{"formula": "SrZnSi", "sg": "P63/mmc", "case": "(11-20) surface, 6.4 Å film", "xc": "DFT (PBEsol)", "surface energy γ [J/m²]": 1.1}
{"formula": "Ni3Ge", "sg": "I4/mmm", "case": "(100) surface, 3.6 Å film", "xc": "DFT (PBEsol)", "surface energy γ [J/m²]": 2.2}
{"formula": "Ga₂Au₂MgSr(101̄0) surface", "sg": "P3̄m1, no. 164", "case": "11.6 Å film", "xc": "DFT (PBEsol)", "surface energy γ [J/m²]": 1.2}
{"formula": "Cd₃Mg₂S₃Te₂(112̄0) surface", "sg": "R3m, no. 160", "case": "8.5 Å film", "xc": "r2SCAN meta-GGA", "surface energy γ [J/m²]": 0.3}